A (10-10) surface slab of lanthanum indium germanide La3In2Ge (~9 Å thick, indexed on the ordered crystal's axes, outermost In replaced by Mg) was studied in PBEsol, where its work function Φ equals 3.24 eV.
Re_Mo in Ta-Mo-Ni-Al compound TaMoNiAl in F-43m (25% Re doping) was studied in r2SCAN (remark: doubtful: the average over energy may be far from the value at the Fermi level itself, and can even change the other way), where its DOS within ~0.4 eV of EF equals 0.472 states/eV per atom.
Within HSE06, Mg substituting for Li (site 2 of 2) in hexagonal LiO in P63/mmc (1 in 16) is found to have a calculated HOMO-LUMO gap of 0.281 eV, a total spin magnetic moment of the cell of 1 Bohr magnetons and a highest spin magnetic moment among all atomic sites of 0.137 Bohr magnetons.
Within r2SCAN, Cd_Cu in Hf-Cu-Zn compound Hf3Cu2Zn3 in P-62m (on 1 of 6 sublattice sites) is found to have a DOS within ~0.4 eV of EF of 0.662 states/eV per atom.